DFT results

Crystal	Space group	Case	Functional	Result
Ca3Cu4Ga4 (001) surface	I-43m	11.1 Å thick layer	GGA-PBEsol	electron work function 4.3 eV
Y3GeTe2	C2/m	Cl substituting for Te (site 1 of 3), 1 in 12	r²SCAN	cell parameter a 7.399 Å; b-axis lattice constant 12.81 Å; unit-cell parameter c 7.490 Å; mean distance between the dopant and its 6 nearest neighbours 3.056 Å; volume change per atom -1.196 %
HfCrSi (001) surface	Pnma	11.7 Å thick layer	SevenNet-l3i5 (machine-learned potential)	surface formation energy 2.1 J m-2
WC-type RuB	-	Pt dopant on a Ru site, 1/18 substitution	TM	average DOS within approximately ±0.4 eV of the Fermi level 0.310 states/eV per atom